Formula & Symmetry & System & Functional & Calculated E_LUMO − E_HOMO [eV] \\
\hline
MgZn3S2Te2 & Pm & As substituting for Te (next to 2 Mg and 2 Zn), 12.5% As & HSE06 & 0.290 \\
Sn2Ge5Si9 & P1 & neutral Si vacancy (site 4 of 9), 32-atom cell & HSE06 & 0.000 \\